Simulation summary

When tetragonal Sr<sub>2</sub>Zn<sub>4</sub>InSi<sub>3</sub> (strontium zinc indium silicide) (P-4m2) is calculated with r2SCAN meta-GGA, the average imaginary part of the interband relative permittivity (800–2500 nm) is 15.
We ran r2SCAN meta-GGA on tetragonal intermetallic TaCoRh<sub>2</sub> (P4/mmm) and found that its average imaginary part of the interband relative permittivity (800–2500 nm) is 22.
When orthorhombic intermetallic Mg<sub>2</sub>Ag<sub>3</sub>Au<sub>3</sub> (Immm) is calculated with r2SCAN meta-GGA, the average imaginary part of the interband relative permittivity (800–2500 nm) is 44.
We ran r2SCAN meta-GGA on hexagonal intermetallic Hf<sub>2</sub>Fe<sub>3</sub>Ir (P6<sub>3</sub>/mmc) and found that its average imaginary part of the interband relative permittivity (800–2500 nm) is 52.
When orthorhombic ordered Zr<sub>0.25</sub>Ti<sub>0.75</sub>Ru (Pmmm) is calculated with r2SCAN meta-GGA, the average imaginary part of the interband relative permittivity (800–2500 nm) is 20.
When Sc2Au4ZnIn (R-3m) is calculated with r2SCAN meta-GGA, the average imaginary part of the interband relative permittivity (800–2500 nm) is 34.
We ran r2SCAN meta-GGA on tetragonal intermetallic Mg<sub>4</sub>Pd<sub>15</sub>Cu (P4/mmm) and found that its average imaginary part of the interband relative permittivity (800–2500 nm) is 36.
When orthorhombic intermetallic WNi<sub>2</sub> (Immm) is calculated with r2SCAN meta-GGA, the average imaginary part of the interband relative permittivity (800–2500 nm) is 32.
When BaPdCuSb2 (P4/nmm) is calculated with r2SCAN meta-GGA, the average imaginary part of the interband relative permittivity (800–2500 nm) is 24.
When hexagonal intermetallic LaPdCu (P-6m2) is calculated with r2SCAN meta-GGA, the average imaginary part of the interband relative permittivity (800–2500 nm) is 31.
We ran r2SCAN meta-GGA on orthorhombic intermetallic Mg<sub>2</sub>Ag<sub>7</sub>Al<sub>2</sub> (Imm2) and found that its average imaginary part of the interband relative permittivity (800–2500 nm) is 44.
We ran r2SCAN meta-GGA on tetragonal intermetallic ScTiAl<sub>2</sub> (P4/mmm) and found that its average imaginary part of the interband relative permittivity (800–2500 nm) is 26.
When CaNbRu2 (P4/mmm) is calculated with r2SCAN meta-GGA, the average imaginary part of the interband relative permittivity (800–2500 nm) is 25.
We ran r2SCAN meta-GGA on Y3NiAl3Sn2 (P-62m) and found that its average imaginary part of the interband relative permittivity (800–2500 nm) is 18.
When orthorhombic Y<sub>3</sub>Ni<sub>2</sub>Si<sub>3</sub> (yttrium nickel silicide) (Cmcm) is calculated with r2SCAN meta-GGA, the average imaginary part of the interband relative permittivity (800–2500 nm) is 28.
We ran r2SCAN meta-GGA on trigonal SrCu<sub>2</sub>AgSb<sub>2</sub> (strontium copper silver antimonide) (P-3m1) and found that its average imaginary part of the interband relative permittivity (800–2500 nm) is 14.